Computed values

Formula & Symmetry & Method & Result \\
\hline
Ru$_{2}$VTi & Fm$\bar{3}$m, cubic & r²SCAN & bulk elastic modulus 240 GPa \\
Na3AgSn2S6 & C2/m & HSE & computed minimum direct band gap 1.91 eV; computed band gap with SOC 1.81 eV \\